ωB97M-V/SMD//B3LYP-D4 run on the intermediate in the aqueous cleavage of the Sn-O bond of Sn(OH)3-OSn(OH)3 (a cluster model of SnO2) by F⁻, 2 further explicit waters, etchant at 1 mol/L, a path on which the metal first binds the new group; at this point: with the bond whole and a new group other than water on the metal finished: Sn-O Wiberg bond order (bond to the leaving group) = 0.39, intrinsic atomic orbital charge on the central Sn = 1.98 e, intrinsic atomic orbital charge on the leaving O = -0.87 e, Sn-F Wiberg bond order (new bond) = 0.44